compound, symmetry, theory, magnetic moment [μB per atom]
Ti2ZrPb3O9, "Pmm2, No. 25", r2SCAN meta-GGA, 0.00